When YCo2Ge2 in I4/mmm is calculated with r²SCAN+rVV10, from the optical spectrum, the conduction-electron plasma energy is 3.58 eV.